First-principles data

| Crystal | Case | Method | Remark | Result |
|---|---|---|---|---|
| N dangling bond bonded to two Si, close to the interface of Si3N4 on (001) Si | 3.1 Å into the amorphous Si3N4 from interface 1, total charge 0, reaction: N• + H2 → N-H + H | HISS | one path at one site in one model; the products have a lower arrangement; not checked against measurements | energy of the final state relative to the neutral dangling bond alone and H2 in the gas -0.15 eV |
| a Ge dangling bond (backed by three O) near the interface of nitrided GeO2 on Ge(001) | 5.1 Å into the amorphous GeO2 from interface 1, total charge 0, reaction: Ge• + H2 → Ge-H + H | r²SCAN+rVV10 | one path at one site in one model; the end was held apart, and is no minimum; not checked against measurements | energy of the final state relative to the neutral dangling bond alone and H2 in the gas 0.92 eV |
| near-interface N dangling bond with mixed back bonds (two Ga, one Al) for Si3N4 on polar-oriented Al0.25Ga0.75N | 1.0 Å into the Al0.25Ga0.75N from interface 2, the N face, (000-1), of Al0.25Ga0.75N against Si3N4, total charge 0, reaction: N• + H2 → N-H + H | r²SCAN+rVV10 | one path at one site in one model; the bonds that change differ from those named; the released atom ends up bonded, not free; an end point may not be fully relaxed; the path dips below its end; not checked against measurements | energy of the final state relative to the neutral dangling bond alone and H2 in the gas 0.13 eV |
| Si dangling bond bonded to two Si atoms and one Ge atom near the interface of a HfO2/SiO2 gate stack on strained Si0.5Ge0.5(001), Si0.5Ge0.5 at the in-plane lattice constant of Si | 0.6 Å into the Si0.5Ge0.5 from interface 4, the lower (001) face of Si0.5Ge0.5 against SiO2, total charge 0, reaction: Si• + H2 → Si-H + H | RPBE | one path at one site in one model; the released atom ends up bonded, not free; the products have a lower arrangement; the same calculation in HSE06 missed its lab check | energy of the final state relative to the neutral dangling bond alone and H2 in the gas 0.80 eV |
| (110)-oriented Si with a HfO2/SiO2 stack on top | Si dangling bond (backed by three Si, a centre of the Pb family) near the interface, 0.7 Å into the Si from interface 1, the upper (110) face of Si against SiO2, total charge 0, reaction: Si• + H2 → Si-H + H | r²SCAN+rVV10 | one path at one site in one model; the end was held apart, and is no minimum; the same calculation in HSE06 missed its lab check | energy of the final state relative to the neutral dangling bond alone and H2 in the gas 1.09 eV |
| N dangling bond (back-bonded to two Ga and one Al) near the Al2O3/Al0.25Ga0.75N(0001) interface | 1.1 Å into the Al0.25Ga0.75N from interface 2, the N face, (000-1), of Al0.25Ga0.75N against Al2O3, total charge 0, reaction: N• + H2 → N-H + H | r²SCAN+rVV10 | one path at one site in one model; not checked against measurements | energy of the final state relative to the neutral dangling bond alone and H2 in the gas 0.13 eV; reaction energy from separated reactants to separated products -0.14 eV |
| a Ga dangling bond (backed by three N) near the interface of SiO2 on GaN(1-100) | 0.7 Å into the GaN from interface 1, total charge 0, reaction: Ga• + H2 → Ga-H + H | r²SCAN+rVV10 | one path at one site in one model; the end was held apart, and is no minimum; not checked against measurements | energy of the final state relative to the neutral dangling bond alone and H2 in the gas 1.22 eV |
| dangling bond on a Ga atom back-bonded to two As and one O, near the interface between Al2O3 and In0.5Ga0.5As(001) terminated by cations | 0.5 Å into the In0.5Ga0.5As from interface 2, the lower cation-terminated (001) face of In0.5Ga0.5As against Al2O3, total charge 0, reaction: Ga• + H2 → Ga-H + H | r²SCAN+rVV10 | one path at one site in one model; the released atom ends up bonded, not free; the end is hardly a minimum; not checked against measurements | energy of the final state relative to the neutral dangling bond alone and H2 in the gas 0.86 eV |